Computed values

optPBE-vdW predicts that MgZnHf4In6 (C2/m) has an atomic volume of 21.4 Å³ per atom.